First-principles data

Within rev-vdW-DF2, HNEt2 adsorbed on bare Mo(110) (coverage 0.89 per nm², intact) is found to have a shortest interfacial N-Mo bond, adsorbate N to substrate Mo of 2.34 Å.